Simulation summary

(11-20) Ni2Ge surface in P63/mmc, No. 194, 6.0 Å film
functional: PBEsol
mean distance to the nearest neighbour: 2.384 Å
distance between the film's outermost nuclei: 4.334 Å
shortest distance between two atoms: 2.326 Å

Cr3NiSb4 in P-3m1, (10-10) surface, 6.8 Å film
functional: PBEsol
mean distance to the nearest neighbour: 2.604 Å
distance between the film's outermost nuclei: 5.733 Å
shortest distance between two atoms: 2.519 Å

CuNi3, (111)-oriented slab, about 8 Å thick, with Pt for the outermost Cu
functional: PBEsol
mean distance to the nearest neighbour: 2.453 Å
height between the outermost atoms: 6.210 Å
distance from a replaced site to the nearest atom of the rest of the film: 2.466 Å

Pb6SnGeI16, free-standing 2D crystal
functional: PBEsol
mean distance to the nearest neighbour: 3.142 Å
height between the outermost atoms: 3.768 Å
lattice constant a: 8.967 Å
lattice constant b: 31.10 Å
mean distance from Sn to its 6 nearest neighbours: 3.172 Å
mean distance from Ge to its 6 nearest neighbours: 3.006 Å

(001) rock-salt LaS surface, 5.8 Å film
functional: PBEsol
mean distance to the nearest neighbour: 2.873 Å
distance between the film's outermost nuclei: 3.177 Å
shortest distance between two atoms: 2.873 Å

(111) A15 W surface, 8.4 Å film
functional: PBEsol
mean distance to the nearest neighbour: 2.594 Å
distance between the film's outermost nuclei: 6.799 Å
shortest distance between two atoms: 2.566 Å

(110) Li2MgTl surface in Fm-3m, No. 225, 9.4 Å film
functional: PBEsol
mean distance to the nearest neighbour: 2.944 Å
distance between the film's outermost nuclei: 8.329 Å
shortest distance between two atoms: 2.902 Å

(11-20) delafossite PtCoO2 surface, 8.6 Å film
functional: PBE
mean distance to the nearest neighbour: 1.913 Å
distance between the film's outermost nuclei: 7.107 Å
shortest distance between two atoms: 1.861 Å